Computed values

compound  symmetry  theory  remark  magnetic moment per atom [μB per atom]
HgCaRb2F6  P2_1/m, #11  r2SCAN meta-GGA  -  0.00
HgBaO2  P6_3/mcm, #193  HSE06 hybrid DFT  -  0.00
InSc3Cu3Ba3O12  I222, #23  r²SCAN+U  the magnetic order is undecided  0.14
Ta4Na6O13  P2_1, #4  HSE06 hybrid DFT  -  0.00
CuO2 (copper peroxide)  Pbca, #61  r²SCAN+U  -  0.00
Ni7PtGa16S32  Cm  r²SCAN+rVV10  the magnetic order is undecided  0.21
Pd2Ni3Si5  P2_1/c, #14  r2SCAN meta-GGA  -  0.00
Mo3W3Ga4Cs6Te14  Cm, #8  r²SCAN+rVV10  -  0.00